Calculated properties

With r²SCAN, we obtain for orthorhombic PtTa in Pmma a near-Fermi-level density of states (DOS, window half-width ≈ 0.4 eV) of 0.508 states/eV per atom. With r2SCAN+rVV10, we obtain for Ga_Sn in trigonal SnAuNiSb in P3m1 (1 in 9) a near-Fermi-level density of states (DOS, window half-width ≈ 0.4 eV) of 0.408 states/eV per atom. Calculations on hexagonal Pt5Fe in P-62m with r²SCAN yield a near-Fermi-level density of states (DOS, window half-width ≈ 0.4 eV) of 0.858 states/eV per atom, a spin polarisation near the Fermi level of -20.55 % and a largest on-site spin moment of 3.558 Bohr magnetons. With r²SCAN, we obtain for a neutral Sc vacancy (next to 1 Ga and 5 Te) in Sc5GaTe4 in I4/m (30-atom cell) a near-Fermi-level density of states (DOS, window half-width ≈ 0.4 eV) of 0.394 states/eV per atom. Calculations on neutral Mo_W (site 2 of 3) in orthorhombic Mo6W5Ta in Immm (24-atom cell) with r2SCAN+SOC yield a near-Fermi-level density of states (DOS, window half-width ≈ 0.4 eV) of 0.443 states/eV per atom. With r²SCAN, we obtain for Ge_Si (4-fold site) in tetragonal RhNdSi3 in I4mm (16.7% Ge) a near-Fermi-level density of states (DOS, window half-width ≈ 0.4 eV) of 0.592 states/eV per atom, a spin polarisation near the Fermi level of 49.08 %, a total spin moment ms of the cell of 6.334 Bohr magnetons and a largest on-site spin moment of 2.808 Bohr magnetons. Calculations on La4MoSeS2Te8 in Cm with rev-vdW-DF2 (remark: doubtful) yield a near-Fermi-level density of states (DOS, window half-width ≈ 0.4 eV) of 0.474 states/eV per atom. With r2SCAN+rVV10, we obtain for Pd substituting for Cu (site 3 of 3) in Y4CoCu3 in Pmm2 (1 in 12) a near-Fermi-level density of states (DOS, window half-width ≈ 0.4 eV) of 0.787 states/eV per atom.